First-principles data

Task: estimate the DFT (r2SCAN) result for quadruple perovskite V4Cu3YO12.
Answer: mean atomic volume 10 Å3/atom